Crystal; Symmetry; Case; Functional; Remark; Result
triclinic In₄Ga₂P₃Sb₃; P1, No. 1; V_{Ga}× defect (next to 3 P and 1 Sb), relative to the pure elements, supercell of 36 atoms; PET-OMat-S (machine-learned potential); -; formation energy 1.57 eV
NiRhF6; R-3; neutral F interstitial, 32-atom cell; HSE06; doubtful; calculated widest gap near the Fermi level 1.898 eV
monoclinic NbPtGe; P2₁/m, No. 11; -; r2SCAN; -; formation energy -0.57 eV/atom
tetragonal Hf₂Nb₂In; I4/mmm, No. 139; Mg_{In} defect, on 1 of 5 sublattice sites; HISS; -; density of states within about 0.4 eV of the Fermi level 0.698 states/eV per atom
monoclinic La₈Bi₂As₃PTe₂; C2/m, No. 12; -; HSE06; -; formation energy -1.73 eV/atom
hexagonal MnRhAs(11-20); P6₃mc, No. 186; 4.0 Å slab; HSE06; -; work function 4.29 eV
hexagonal Y₂RhGa₃(10-10); P6₃/mmc, No. 194; 14.2 Å slab; r2SCAN; -; "mean distance to the nearest neighbour 2.770 Å; distance between the film's outermost nuclei 12.90 Å; shortest distance between two atoms 2.600 Å"
orthorhombic Ta₂WMn; Pmma, No. 51; -; BEEF-vdW; -; volume 15.9 Å³/atom